TM gives CrAu3 (Pm-3m) a net moment of 1.12 μB per atom.
DFT-r2SCAN gives LaCuAg3Si2 (Amm2) (biaxially strained by +3% in the (001) plane, cell otherwise fixed) a mean distance to the nearest neighbour of 2.633 Å, a shortest distance from Ag to its first shell of neighbours of 2.572 Å and a longest distance from Ag to its first shell of neighbours of 3.102 Å.
v2-sregTM gives luzonite (Cu3AsS4) a density of states within about 0.2 eV of the Fermi level of 0.084 states/eV per atom.
SevenNet-0 (machine-learned potential) predicts that MnRhNiZn (Pmmm) has an energy of formation of -0.24 eV per atom.